Computed values

Crystal & Case & Theory & Remark & O-O bond length [Å] & Highest harmonic wavenumber of the defect's atoms, with the host held [cm-1] & Mean Bader charge of that O [e] \\
\hline
an interstitial O2 molecule in amorphous In-Ga oxide (In:Ga = 1:1) & charge -1, as a superoxide ion, with O bonded to In at 2.38 Å, and O bonded to In at 2.26 Å, Ga at 2.27 Å & r2SCAN & a learned potential made the glass & 1.322 & 1167 & -0.41 \\
STHs (O-O peroxide defect, q = +2) in a-Ga-Zn-O (Ga/Zn = 2/1) & charge +2, as a peroxide ion, with O bonded to Ga at 1.91 Å, and O bonded to Ga at 1.93 Å, Ga at 1.93 Å & r2SCAN & a learned potential made the glass; the holes would rather be in the valence band & 1.485 & 888 & -0.72 \\
interstitial O$_{2}$ in an amorphous In–Ga–Zn oxide with atomic ratio In:Ga:Zn = 1:2:1 & charge 0, as a triplet O2 molecule, with O bonded to Zn at 2.37 Å, and O bonded to no metal & r2SCAN & a learned potential made the glass & 1.211 & 1529 & -0.07 \\
STHs (O-O peroxide defect, q = +2) in a-In-Ga-O (In/Ga = 3/1) & charge +2, as a peroxide ion, with O bonded to Ga at 1.88 Å, In at 2.22 Å, and O bonded to In at 2.26 Å, In at 2.29 Å & r2SCAN & a learned potential made the glass & 1.472 & 889 & -0.69 \\
interstitial O in amorphous In-Zn oxide (In:Zn = 1:1) & charge 0, as a peroxide ion, with O bonded to Zn at 2.16 Å, In at 2.18 Å, In at 2.30 Å, and O bonded to Zn at 2.16 Å, In at 2.16 Å, In at 2.39 Å & r2SCAN & a learned potential made the glass & 1.467 & 903 & -0.71 \\
interstitial O in amorphous In-Ga-Zn oxide (In:Ga:Zn = 1:1:4) & charge 0, as a peroxide ion, with O bonded to Zn at 2.00 Å, In at 2.23 Å, and O bonded to Zn at 1.97 Å, Zn at 1.98 Å & r2SCAN & a learned potential made the glass & 1.491 & 861 & -0.71 \\
interstitial O in amorphous InGaZnO4 of low density (5.24 g/cm³) & charge 0, as a peroxide ion, with O bonded to Ga at 1.93 Å, Zn at 2.25 Å, In at 2.48 Å, and O bonded to Zn at 2.11 Å, In at 2.15 Å, Zn at 2.38 Å & r2SCAN & a learned potential made the glass & 1.503 & 856 & -0.71 \\